Calculated properties

Compound  Space group  System  Functional  Remark  Result
tetragonal Ge1 La1 Zr1  I4/mmm  -  r2SCAN  -  DOS near E_F (about ±0.4 eV) 1.186 states/eV per atom
monoclinic C1 Ge4 Si11  Cm  V_{Si}× defect (site 2 of 11), 32 atoms per supercell  HSE06  -  DOS near E_F (about ±0.4 eV) 0.112 states/eV per atom
tetragonal Fe1 Pd1 Si2 Y1  I-4m2  V_{Fe}× defect, 25 atoms per supercell  r2SCAN  -  DOS near E_F (about ±0.4 eV) 0.492 states/eV per atom
orthorhombic Ge2 Ni1 Sr1 Zn1  F222  -  LDA  -  DOS near E_F (about ±0.4 eV) 0.434 states/eV per atom
tetragonal Ag1 Al6 Ca1  P4/mmm  Pb_{Al} defect (4-fold site), 1 in every 24 substituted  PBEsol  -  DOS near E_F (about ±0.4 eV) 0.286 states/eV per atom
monoclinic As5 La1  P21/m  V_{As}× defect (3-fold site), 36 atoms per supercell  PBEsol  doubtful: a label or description may not fit the structure that was computed  DOS near E_F (about ±0.4 eV) 0.220 states/eV per atom
hexagonal C2 Ga1 Ge1 Mo4  P-6m2  Zn_{Ge} defect, 1 in every 4 substituted  r2SCAN+SOC  -  DOS near E_F (about ±0.4 eV) 0.525 states/eV per atom
BaCuAs  P63/mmc  neutral Cu vacancy, 24-atom cell  rMS-RPBEl  -  DOS near E_F (about ±0.4 eV) 0.215 states/eV per atom
cubic Mn2 Ti1  Fd-3m  V_{Mn}× defect, 24 atoms per supercell  r2SCAN  doubtful  DOS near E_F (about ±0.4 eV) 0.803 states/eV per atom; degree of spin polarisation around E_F 15.27 %; total magnetic moment per cell 17.86 μ_B; highest spin moment of any atom 2.566 μ_B
trigonal Al3 In3 P5 Sb1  P3m1  Ge_{Al} defect (site 2 of 3), 1 in every 12 substituted  PBEsol  -  DOS near E_F (about ±0.4 eV) 0.108 states/eV per atom
CoNiGe  Pmc21  neutral Ni vacancy (next to 4 Co, 5 Ge and 4 Ni), 24-atom cell  HISS  -  DOS near E_F (about ±0.4 eV) 0.329 states/eV per atom
InSb-IV  Cmcm  Y_{In} defect (site 1 of 2), 1 in every 12 substituted  LDA  -  DOS near E_F (about ±0.4 eV) 0.395 states/eV per atom
Y6RuO12  R-3  neutral H interstitial, 38-atom cell  PBEsol  -  DOS near E_F (about ±0.4 eV) 0.203 states/eV per atom; degree of spin polarisation around E_F 92.24 %; total magnetic moment per cell 5 μ_B; highest spin moment of any atom 1.387 μ_B
tetragonal Bi2 Pd4 Sr1  I4/mcm  Bi_{Pd}× defect, 28 atoms per supercell  HSE06  -  DOS near E_F (about ±0.4 eV) 0.398 states/eV per atom
triclinic Ag1 Co1 Cu5  P1  Pd_{Cu} defect (next to 1 Ag, 1 Co and 10 Cu), 1 in every 20 substituted  r2SCAN  -  DOS near E_F (about ±0.4 eV) 0.356 states/eV per atom; total magnetic moment per cell 0.037 μ_B; highest spin moment of any atom 1.984 μ_B
tetragonal Mo3 Ta5  I4mm  -  TM  -  DOS near E_F (about ±0.4 eV) 0.900 states/eV per atom
Na3AuIn2  Fd-3m  neutral Au-on-Na antisite, 24-atom cell  r2SCAN  -  DOS near E_F (about ±0.4 eV) 0.310 states/eV per atom
Ba2AgIn3Sn4  C222  Ga substituting for Sn (site 1 of 3), 1 in 12  r2SCAN  -  DOS near E_F (about ±0.4 eV) 0.300 states/eV per atom
Gd2BiO2  I4/mmm  Ta substituting for Gd, 25% Ta  MGGAC  -  DOS near E_F (about ±0.4 eV) 0.282 states/eV per atom; degree of spin polarisation around E_F 23.25 %; total magnetic moment per cell 21.45 μ_B; highest spin moment of any atom 6.816 μ_B
rhombohedral Ti4 V9  R-3m  -  r2SCAN  -  DOS near E_F (about ±0.4 eV) 1.593 states/eV per atom
Hf2Ti2Al3  Cmmm  Zr substituting for Hf, 1 in 8  r2SCAN  -  DOS near E_F (about ±0.4 eV) 0.554 states/eV per atom
tetragonal Ge4 Mn1 Ni4 Si2  I-42m  -  PBEsol  -  DOS near E_F (about ±0.4 eV) 0.440 states/eV per atom; degree of spin polarisation around E_F -16.19 %; highest spin moment of any atom 3.751 μ_B; energy relative to the composition-weighted average of MnNi4Ge6 and MnNi4Si6 in their I-42m forms 0.587 meV atom⁻¹
cubic Co7 Ge6 Zr4  Im-3m  -  AM05  -  DOS near E_F (about ±0.4 eV) 0.559 states/eV per atom
triclinic Hg1 In2 Te2  P-1  V_{Te}× defect (6-fold site), 30 atoms per supercell  HSE06  -  DOS near E_F (about ±0.4 eV) 0.302 states/eV per atom